Computed values

r²SCAN+rVV10 gives tetragonal ZnF₂(101) grown on tetragonal MnF₂(101) an ideal work of separation (W_sep) of 1.56 J m⁻², a shortest distance across the interface of 2.01 angstrom and an interface dipole potential of 0.225 eV. r²SCAN+rVV10 gives cubic LaH₂(111) grown on rock-salt MgO(100) (remark: this method failed a lab check: work of separation) an ideal work of separation (W_sep) of 0.556 J m⁻². r²SCAN+rVV10 gives cubic RbF(100) grown on tetragonal PbTiO₃(100) an ideal work of separation (W_sep) of 1.69 J m⁻², a shortest distance across the interface of 2.07 angstrom and an interface dipole potential of -2.40 eV. r²SCAN+rVV10 predicts that tetragonal ZrAl₃(001) grown on tetragonal BaTiO₃(100) (remark: this method failed a lab check: work of separation) has an ideal work of separation (W_sep) of 2.66 J m⁻². r²SCAN+rVV10 predicts that cubic RuSi(110) grown on cubic GaAs(110) has an ideal work of separation (W_sep) of 1.85 J m⁻², a shortest distance across the interface of 2.34 angstrom and an interface dipole potential of 0.661 eV. r²SCAN+rVV10 predicts that trigonal MgI₂(011̄1) grown on tetragonal AlInP₂(100) [zincblende (110)] has an ideal work of separation (W_sep) of 0.484 J m⁻², a shortest distance across the interface of 2.56 angstrom and an interface dipole potential of -0.263 eV. r²SCAN+rVV10 predicts that cubic CdF₂(110) grown on monoclinic ZrS₃(001) has an ideal work of separation (W_sep) of 0.496 J m⁻², a shortest distance across the interface of 2.82 angstrom and an interface dipole potential of 0.685 eV. r²SCAN+rVV10 gives P6/mmm NbB2(0001) on P63/mmc Ti3AlC2(0001) an ideal work of separation (W_sep) of 7.43 J m⁻², a shortest distance across the interface of 2.39 angstrom and a contact potential across the interface of 1.64 eV. r²SCAN+rVV10 gives cubic Fe(110) grown on cubic KZnF₃(110), fit 2 (remark: this method failed a lab check: work of separation) an ideal work of separation (W_sep) of 1.23 J m⁻². r²SCAN+rVV10 gives a stack of two IrTe₂ monolayers (remark: this method failed a lab check: work of separation) a work of adhesion (W_ad) of 0.817 J m⁻². r²SCAN+rVV10 gives R-3 CaPdF6(11-20) on I4/mmm SnF4(001) an ideal work of separation (W_sep) of 0.448 J m⁻², a shortest distance across the interface of 2.13 angstrom and an interface dipole potential of -1.30 eV. r²SCAN+rVV10 predicts that zinc-blende ZnTe(110) grown on trigonal MgAl₂C₂(0001) has an ideal work of separation (W_sep) of 0.547 J m⁻², a shortest distance across the interface of 2.10 angstrom and an interface dipole potential of 1.05 eV. r²SCAN+rVV10 predicts that hexagonal BeO(112̄0) grown on cubic CdTe(110) has an ideal work of separation (W_sep) of 0.228 J m⁻², a shortest distance across the interface of 3.25 angstrom and an interface dipole potential of -0.128 eV. r²SCAN+rVV10 gives P63/mcm Sc5Si3(10-10) on Imma NiFe2O4(100) [spinel (110)] (remark: this method failed a lab check: work of separation) an ideal work of separation (W_sep) of 3.82 J m⁻². r²SCAN+rVV10 gives Im-3m Ta(110) on Pm-3n W(110) an ideal work of separation (W_sep) of 5.68 J m⁻², a shortest distance across the interface of 2.59 angstrom and a contact potential across the interface of 0.729 eV. r²SCAN+rVV10 gives P63mc ZnS(10-10) [4H polytype] on P2/c InTaO4(11-1) an ideal work of separation (W_sep) of 0.803 J m⁻², a shortest distance across the interface of 1.94 angstrom and an interface dipole potential of 0.308 eV. r²SCAN+rVV10 predicts that P-3m1 Sb2Te(0001) on P63/mmc Nb2AlC(0001) has an ideal work of separation (W_sep) of 2.09 J m⁻², a shortest distance across the interface of 2.72 angstrom and a contact potential across the interface of -0.739 eV. r²SCAN+rVV10 gives perovskite CaSnO₃(010) grown on spinel Co₃O₄(100) an ideal work of separation (W_sep) of 2.65 J m⁻², a shortest distance across the interface of 1.78 angstrom and an interface dipole potential of -0.964 eV. r²SCAN+rVV10 gives cubic Mo₃Si(110) grown on cubic ZnS(110) (remark: this method failed a lab check: work of separation) an ideal work of separation (W_sep) of 2.19 J m⁻². r²SCAN+rVV10 gives fcc Au(100) grown on rock-salt CdO(100) (remark: this method failed a lab check: work of separation) an ideal work of separation (W_sep) of 1.27 J m⁻². r²SCAN+rVV10 gives cubic NbC(100) grown on tetragonal FePt(001) an ideal work of separation (W_sep) of 3.41 J m⁻², a shortest distance across the interface of 2.03 angstrom and a contact potential across the interface of -0.791 eV. r²SCAN+rVV10 predicts that P63/mmc Ho(0001) on Fm-3m SrS(100) (remark: this method failed a lab check: work of separation) has an ideal work of separation (W_sep) of 1.06 J m⁻². r²SCAN+rVV10 gives cubic LaPd₃(110) grown on tetragonal CuInSe₂(110) (remark: this method failed a lab check: work of separation) an ideal work of separation (W_sep) of 1.97 J m⁻². r²SCAN+rVV10 predicts that hexagonal Co(0001) grown on rhombohedral Ga₂O₃(0001) (remark: this method failed a lab check: work of separation) has an ideal work of separation (W_sep) of 1.40 J m⁻². r²SCAN+rVV10 predicts that ferroelectric orthorhombic HfO₂(100) grown on orthorhombic GeAsSe(001) has an ideal work of separation (W_sep) of 0.507 J m⁻², a shortest distance across the interface of 2.93 angstrom and an interface dipole potential of 0.934 eV. r²SCAN+rVV10 predicts that cubic NaF(100) grown on cubic GaN(100) has an ideal work of separation (W_sep) of 0.901 J m⁻², a shortest distance across the interface of 2.28 angstrom and an interface dipole potential of -2.49 eV. r²SCAN+rVV10 gives orthorhombic SrSnO₃(001) grown on mullite-type Bi₂Al₄O₉(100) an ideal work of separation (W_sep) of 0.651 J m⁻², a shortest distance across the interface of 1.86 angstrom and an interface dipole potential of 1.31 eV. r²SCAN+rVV10 predicts that cubic AlP(110) grown on γ-AgI(110) has an ideal work of separation (W_sep) of 0.482 J m⁻², a shortest distance across the interface of 2.49 angstrom and an interface dipole potential of 0.0941 eV. r²SCAN+rVV10 predicts that Ca(111) in contact with Al-terminated 211 MAX-structured V₂AlC(0001) has a separation work of 1.79 J m⁻², a work of adhesion (lesser of the work of separation and twice the metal surface energy) of 1.12 J m⁻², a wetting angle θ of 0 ° and an interface distance d_int of 2.58 angstrom. r²SCAN+rVV10 gives fcc Cu(100) grown on orthorhombic PbZrO₃(001) (remark: this method failed a lab check: work of separation) an ideal work of separation (W_sep) of 1.32 J m⁻². r²SCAN+rVV10 gives fcc Cu(100) grown on rhombohedral CaSnF₆(011̄2), fit 3 (remark: this method failed a lab check: work of separation) an ideal work of separation (W_sep) of 0.392 J m⁻². r²SCAN+rVV10 gives Fm-3m BaF2(111) on Fm-3m Li2O(111) an ideal work of separation (W_sep) of 0.339 J m⁻², a shortest distance across the interface of 1.98 angstrom and an interface dipole potential of 0.0548 eV.